TiV2As3 [Pmc21] was studied in r2SCAN, where its resistivity times mean free path along worst axis equals 352 ×10⁻¹⁶ Ω m².
NbVWMo₂ [P2₁/m] was studied in r2SCAN, where its interband ε2 (3 eV) equals 20 and its interband ε2 (5 eV) equals 19.
C₁₂H₁₀ClIN₂ [P1̄] was studied in r2SCAN+rVV10, where its mean electron effective mass equals 4.30 m_e.
Within r2SCAN, HfTiZn6 [P-6m2] is found to have an interband ε2 (3 eV) of 17 and an interband ε2 (5 eV) of 13.
Ca₂Rh₅B₂Sb [P4/mbm] was studied in r2SCAN, where its colour CIELAB (L*) equals 76, its colour CIELAB (a*) equals -2, its colour CIELAB (b*) equals 6 and its colour CIELAB (C*) equals 6.
Y4BiSeS2 [P2/m] was studied in r2SCAN, where its electrons per atom (filled shells, Y 4d) equals 2.1, its electrons per atom (filled shells, Bi 6s) equals 1.5, its band centre from the Fermi level (filled shells, Bi 6s) equals -11.43 eV, its electrons per atom (filled shells, Bi 6p) equals 3.9, its band centre from the Fermi level (filled shells, Bi 6p) equals -2.71 eV and its electrons per atom (filled shells, Se 4p) equals 4.7.
Within r2SCAN, Mn₃Ni [P6₃/mmc] is found to have an elastic constant (C11) of 217 GPa, an elastic constant (C12) of 89.5 GPa, an elastic constant (C13) of 42.5 GPa, an elastic constant (C33) of 240 GPa and an elastic constant (C44) of 53.0 GPa.
C₇H₇Ag₂BrO₈S [P1̄] was studied in r2SCAN+rVV10, where its electron mass within layers equals 2.8 m_e, its electron density of states mass equals 3.8 m_e, its effective density of conduction states at 300 K equals 1.9e+20 per cm³, its distance to the next conduction band equals 0.16 eV, its hole mass equals 9.8 m_e and its hole mass within layers equals 9.5 m_e.
KMgScTe3 [P21/m] was studied in r2SCAN+rVV10, where its energy above hull equals 39 meV/atom, its cohesive energy equals 3.70 eV/atom, its density equals 4.12 g/cm³ and its formation energy with spin-orbit coupling equals -1.285 eV/atom.
La₄ZnGeO [Cmcm] was studied in r2SCAN, where its mean Bader charge (La) equals 1.28 e, its mean Bader charge (Zn) equals -1.69 e, its mean Bader charge (Ge) equals -2.00 e and its mean Bader charge (O) equals -1.45 e.
Within r2SCAN, Y₃Ni₂Ge₄ [C2/m] is found to have a states at the Fermi level of 0.44 per eV per atom.
Within r2SCAN+rVV10, YInSn₂Br₈ [P2/m] is found to have a mean electron effective mass of 0.90 m_e.
Within r2SCAN, SrSbO2F [P21/m] is found to have an electron density of states mass of 2.9 m_e, an effective density of conduction states at 300 K of 1.2e+20 per cm³, a distance to the next conduction band of 0.20 eV, a hole mass of 1.1 m_e, a hole density of states mass of 1.5 m_e and an effective density of valence states at 300 K of 4.6e+19 per cm³.
Within r2SCAN, Ti₂Pt₉Sn [P4/mmm] is found to have a states at the Fermi level of 0.27 per eV per atom.
La₃PdAu₂ [Cmmm] was studied in r2SCAN, where its permittivity at 633 nm (ε1) equals -0.54 and its permittivity at 633 nm (ε2) equals 16.
H₅BNCl [Cmc2₁] was studied in r2SCAN+rVV10, where its quadrupole coupling size (B) equals 2.22 MHz, its highest NQR line (B) equals 1.27 MHz, its field gradient Vzz (Cl) equals 17.0 ×10²¹ V/m², its field gradient's asymmetry (Cl) equals 0.01, its quadrupole coupling size (Cl) equals 33.6 MHz and its highest NQR line (Cl) equals 16.8 MHz.
Within r2SCAN, KTl2PdF6 [P21/c] is found to have a mean Bader charge (K) of 0.89 e, a mean Bader charge (Tl) of 0.88 e, a mean Bader charge (Pd) of 1.59 e and a mean Bader charge (F) of -0.71 e.
Within r2SCAN+rVV10, C6H8N4O6S2 [C2/c] is found to have a nearest neighbours (H–N) of 1.03 Å, a nearest neighbours (C–H) of 1.08 Å, a nearest neighbours (C–C) of 1.40 Å and a nearest neighbours (O–S) of 1.45 Å.
Ba₆Se₃SBr₂ [C2/m] was studied in r2SCAN+rVV10, where its volume equals 35 Å³/atom.
Sc₆NiSn₂ [P6̄2m] was studied in r2SCAN, where its permittivity at 633 nm (ε1) equals 3.4 and its permittivity at 633 nm (ε2) equals 10.
Ba₃Sc₂Bi₄ [C2/m] was studied in r2SCAN+rVV10, where its electron density of states mass equals 4.5 m_e, its effective density of conduction states at 300 K equals 2.4e+20 per cm³, its distance to the next conduction band equals 0.10 eV, its hole mass equals 0.87 m_e, its hole density of states mass equals 2.0 m_e and its effective density of valence states at 300 K equals 7.1e+19 per cm³.
CrAmCmHfO₆ [F4̄3m] was studied in r2SCAN+U, where its nearest neighbours (Cr–O) equals 1.94 Å, its nearest neighbours (Hf–O) equals 2.03 Å, its nearest neighbours (Am–O) equals 2.81 Å and its nearest neighbours (Cm–O) equals 2.81 Å.
BaCa4Zn5 [P4/mmm] was studied in r2SCAN, where its mean Bader charge (Ba) equals 0.99 e, its mean Bader charge (Ca) equals 1.29 e and its mean Bader charge (Zn) equals -1.23 e.
TlGdCu₂F₈ [I422] was studied in r2SCAN+U, where its mean Bader basin volume (Tl) equals 27.1 Å³, its mean Bader basin volume (Gd) equals 13.7 Å³, its mean Bader basin volume (Cu) equals 11.3 Å³ and its mean Bader basin volume (F) equals 14.1 Å³.
Y3MgIr2 [P4/mmm] was studied in r2SCAN, where its permittivity at 633 nm (ε1) equals -3.4 and its permittivity at 633 nm (ε2) equals 9.9.
YMg₄Pt₂ [P4₂/mnm] was studied in r2SCAN, where its width of hyperbolic range equals 0.00 eV and its mean interband ε2 from 800 to 2500 nm equals 39.
RbNa₂H₃ [Immm] was studied in r2SCAN, where its mean Bader basin volume (Rb) equals 30.1 Å³, its mean Bader basin volume (Na) equals 10.5 Å³ and its mean Bader basin volume (H) equals 19.6 Å³.
C₁₄H₁₂CdO₇ [Ima2] was studied in r2SCAN+rVV10 shifted to the HSE06 gap, where its refractive index at 589 nm (along a) equals 2.03, its refractive index at 589 nm (along b) equals 1.61 and its refractive index at 589 nm (along c) equals 1.82.
Ta₂MnFe [P4/mmm] was studied in r2SCAN, where its bulk modulus equals 235 GPa.
Within r2SCAN, Zr₂FeNi [Amm2] is found to have a magnetisation of 0.19 T and a spin polarisation at Fermi level of -30 %.
Within r2SCAN, Au₂PbP₂ [Cmcm] is found to have a shear modulus of 31.0 GPa, a Young's modulus of 83.7 GPa, a Poisson ratio of 0.35, a density of 10.4 g/cm³, a hydrostatic bulk modulus of 88.3 GPa and a universal anisotropy index of 2.6.
Within r2SCAN, Cs₂AgHgF₆ [I4/mmm] is found to have a distance to the next valence band of its spin of 0.30 eV.